Computed values

- Ba6 F1 O5 in C2/m: DFT (PBEsol) E<sub>f</sub> -2.6 eV/atom